Computed values

aqueous cleavage of the Si-O bond of Si(CH3)2(CH2OC(O)(C(CH3)(=CH2)))-OCH3 by OH⁻, 3 further explicit waters, etchant at 1 mol/L, associative path
functional: PBE0-D3(BJ)/SMD//B3LYP-D4
remark: this method missed its lab check
ΔGRC relative to isolated reactants (T = 25 °C): 28.6 kJ/mol
first transition-state free energy referenced to the reactants at infinite separation (silicon–oxygen bond formation, 25 °C): 60.7 kJ/mol
ΔG of the adduct intermediate with respect to the separate reactants at 25 °C: 52.5 kJ/mol
relative free energy of TS2 at 25 °C (Si-O cleavage, separated reactants taken as zero): 54.0 kJ/mol
ΔG(separated reactants → product complex) at 25 °C: -2.7 kJ/mol

TiO2 in the rutile structure with Ti partially replaced by Zn and W (1 and 1, respectively, in 8 formula units), lowest arrangement found, stress-free, space group Cm
functional: r²SCAN+rVV10
remark: not checked against measurements; functionals give different space groups
relative contribution of O orbitals to the VB edge: 0.98
Ti weight at the conduction band minimum (CBM): 0.75
W weight at the conduction band minimum (CBM): 0.17
O weight at the conduction band minimum (CBM): 0.07

wurtzite Al0.67Sc0.33N(0001) film sandwiched between two Al(111) electrodes under short-circuit boundary conditions, 8 cation planes thick, ordered alloy with zigzag chains of the rarer cation, fcc Al strained to fit the film, abrupt single-domain model, with 1/3 F added for each outermost cation at its top interface
functional: r²SCAN+rVV10
remark: not checked against measurements; an electrode reconstructed
shift in the average of the top and bottom electron barriers on switching the polarization from down to up: -0.63 eV
energy difference between polarization states (up minus down): -0.17 J m⁻²
voltage on the top electrode that equalizes the depths of the two ferroelectric wells, to first order: 0.08 V

non-polar Pbcn phase of Hf0.5Zr0.5O2 with 12.5% of the cations replaced by Sc and 12.5% by Nb, stress-free, one quasi-random Hf12Zr12Sc4Nb4O64 cell
functional: r²SCAN
remark: not checked against measurements
calculated VBM–CBM gap (counting any defect levels): 4.05 eV

Ga-doped Si (Fd-3m, 9.2×10²⁰ cm⁻³, 1.85 at.% substitutional Ga), periodic array of neutral dopants, at the undoped r2SCAN lattice, no spin-orbit coupling
functional: HSE06 on r²SCAN geometries
remark: this method missed its lab check
optical effective mass of holes m*_opt: 0.374 m₀
Drude plasma frequency: 1.84 eV

interstitial H in amorphous In-Ga-Zn-O with an In:Ga:Zn atomic ratio of 1:1:2, charge -1, with H bonded to Zn at 1.82 Å, In at 1.93 Å, and 2.48 Å from the nearest O
functional: r²SCAN
remark: a learned potential made the glass; this method's wavenumbers just missed their lab check
highest hydrogen mode frequency, harmonic: 1152 cm^-1
q_Bader(H): -0.43 e

splitting of a free PdCl2 molecule into neutral PdCl and Cl fragments
functional: ωB97M-V//ωB97X-D3(BJ)
remark: not checked against measurements
bond strength (BDE, 0 K): 2.08 eV

loss of one H atom from adsorbed CH3CCHC to the Co/Si-terminated CoSi(100) surface, leaving CH2CCHC* and H*
functional: RPBE//rev-vdW-DF2
activation barrier relative to the adsorbed reactant: 0.93 eV

HF2⁻-mediated Al–N bond scission in the AlN model cluster Al(OH)2(H2O)-NHAl(OH)2(H2O) in water, 3 further explicit waters, etchant at 1 mol/L, a path on which the metal first binds the new group
functional: B3LYP-D4/C-PCM
remark: this method missed its lab check; the metal has fewer neighbors than in many solids, so may react far more easily than its film; the metal may hold too few waters; ωB97M-V's barriers on metals are below measured ones; forms with a further bridge, which can be much lower, were left out
Gibbs free energy rise ΔG (25 °C, between the two barrier-defining points of ωB97M-V): 41.9 kJ/mol

amorphous In-Ga-Zn oxide (In:Ga:Zn = 1:2:1), In atom (neighbours O at 2.09, 2.14, 2.20, 2.24, 2.24 and 2.34 Å; nearest metal Ga at 2.95 Å; 4.74 Å from the defect) at an O vacancy (charge +1; the missing O was bonded to 1 In, 1 Ga and 1 Zn; nearest metals Ga at 1.9 Å, Zn at 2.0 Å, In at 2.6 Å, In at 3.1 Å and Ga at 3.4 Å)
functional: HSE06 on r²SCAN geometries
remark: a learned potential made the glass; this form is never the stable one in HSE06
s-projected atomic spin population (PAW sphere): 0.005 electrons
p contribution to the atom's net spin in its projector augmented-wave (PAW) sphere: 0.002 electrons
on-site d spin population (PAW sphere): 0.000 electrons

a-Si3N4 surface bearing 4.3 NH2 groups and 4.3 NH groups per nm², Si2Cl6 adsorbed, 1.16 nm² cell
functional: r²SCAN+rVV10
remark: includes a surface proton's move; one patch of a glass that a learned potential made; the slab has a lower form
supercell dipole moment change due to adsorption, positive when the positive end points to the vacuum: -1.08 e Å
zero-point energy correction to the adsorption energy: 0.08 eV
entropy change upon adsorption within the harmonic approximation, T = 250 °C, p = 1 bar: -215 J/(mol K)

OH on clean InP(110), coverage 0.68 per nm², intact
functional: r²SCAN+rVV10
deformation energy of the surface: 1.64 eV
adsorbate distortion energy: 0.00 eV
adsorbate-surface interaction energy E_int at the adsorbed geometry: -3.88 eV
E_ads,nl (nonlocal dispersion part of the adsorption energy): -0.10 eV
change in zero-point energy upon adsorption: 0.13 eV
highest adsorbate harmonic frequency: 3583 cm^-1

one Ta atom on free-standing monolayer 1H-WSe2 with one Se vacancy in the upper face
functional: r²SCAN+rVV10
remark: this method missed its lab check
E_sheet + E_free atom − E_sheet+atom at the most stable site: 6.14 eV
transition-state energy for penetration relative to the free atom: -1.76 eV
formation energy at the most stable site, referenced to bulk Ta: 2.17 eV
energy relative to bulk Ta at the transition state for passing through: 6.54 eV
most favourable site energy, adatom on the perfect sheet taken as zero: -4.15 eV
energy of the penetration transition state referenced to the adatom on the pristine sheet: 0.22 eV

the reaction BBB* → B2* + B* on Ni-terminated δ-Ni2Si(100) (axes b < a < c)
functional: r²SCAN+rVV10//rev-vdW-DF2
remark: the same calculation in rev-vdW-DF2 missed its lab check; the saddle has no imaginary mode on a rigid slab; the surface itself rearranges
activation barrier relative to the adsorbed reactant: 0.66 eV

hafnon (HfSiO4), H at an interstitial site paired with a P-on-Si substitution, charge 0, Cs symmetry, atom: the defect's P, with 1 H and 4 O as neighbours
functional: r²SCAN
Einstein frequency along the stiffest axis (all other atoms fixed): 687 cm^-1
Einstein-oscillator wavenumber ν̃_E for one atom vibrating along its second-stiffest axis in an otherwise rigid lattice: 646 cm^-1
Einstein wavenumber along the softest principal axis (all other atoms fixed): 610 cm^-1

C DB backed by three Si atoms near the 4H-SiC(0001)/Al2O3 interface, 0.9 Å into the 4H-SiC from interface 2, the C face, (000-1), of 4H-SiC against Al2O3, total charge 0, reaction: C• + H2 → C-H + H
functional: RPBE
remark: one path at one site in one model; the released atom ends up bonded, not free; the start is hardly a minimum; the products have a lower arrangement; the same calculation in HSE06 missed its lab check
reaction energy ΔEr (EFS − EIS): -0.33 eV

bare Mo(110), N atom (bonded to 2 C, and to 2 Mo of the surface) of intact adsorbed imidazole, coverage 0.89 per nm²
functional: r²SCAN ΔSCF on r²SCAN+rVV10 geometries
remark: its lab check passed, but had no case like this
BE(N 1s) relative to the Fermi edge with single-line experimental calibration: 398.41 eV

4H-SiC, C self-interstitial paired with a Si-on-C antisite, 4H polytype, charge 0, C1 symmetry, local vibrational mode: the highest of 3, mainly a stretch of C-C
functional: r²SCAN
kinetic energy distribution (KED) fraction for the C atom in the defect: 0.62
modal kinetic energy fraction (one C at 1.48 Å from the defect C): 0.32
fractional contribution to the mode kinetic energy from a Si neighbour 1.82 Å away from the C of the defect: 0.03
angle between the c axis and the displacement of the defect C atom: 86 degrees

S-phase Al2CuMg, r2SCAN structure, axes a < c < b
functional: HSE06
(ρ₀λ)_a, constant mean free path: 11.2 ×10⁻¹⁶ Ω m²
product of bulk resistivity and electron mean free path for current along b, with constant mean free path: 16.0 ×10⁻¹⁶ Ω m²
ρλ along the c axis at constant λ: 10.7 ×10⁻¹⁶ Ω m²
ρ·λ (constant-MFP model, with ρ taken as 3/Tr σ): 12.2 ×10⁻¹⁶ Ω m²

rutile SnO2, Mo at an interstitial site
functional: DD-RSH-CAM
remark: this charge state isn't settled
minimum Mo–O interatomic distance in charge state +3: 2.01 Å
minimum Mo–O interatomic distance in charge state +2: 2.00 Å

clean W(110), reaction MoCl5 → MoCl4* + Cl* at a full inhibitor layer of methanesulfonic acid (bound by MeSO3H → CH3SO3* + ½ H2; 6.1 per nm²), 1.48 nm² cell
functional: optB88-vdW//r²SCAN+rVV10
remark: not checked against measurements; from a constrained structure, not a true saddle
ETS relative to the separated reactants: 2.76 eV
ΔETS, inhibited minus uninhibited surface, each at its best site: 8.76 eV

gaseous Mg(NMe2), name: (dimethylamido)magnesium
functional: ωB97M-V without VV10//ωB97X-D3(BJ)
remark: not checked against measurements
isotropic static electronic polarizability: 13.3 Å3

Hf0.5Zr0.5O2 (polar orthorhombic, No. 29) doped with La and W on 12.5% and 6.25% of the cation sites respectively, stress-free, one quasi-random Hf13Zr13La4W2O64 cell, single domain, axis 1 the long one and 3 along the polarization as counted from fluorite
functional: HSE06
remark: not checked against measurements
elastic constant C44: 71 GPa
elastic constant C55: 42 GPa
elastic constant C66: 88 GPa

C (Fd-3m), Te on C's site, charge +2, no free-carrier scattering, 1e20 defects/cm³
functional: HSE06 (partly with r²SCAN force constants) + T-matrix and Boltzmann transport
remark: the same calculation in r2SCAN missed its lab check on dopants that give free carriers; from a small supercell, whose images affect the defect strongly
lattice thermal conductivity reduction at room temperature: 81 %
excess thermal resistivity at room temperature: 1.6 m K/kW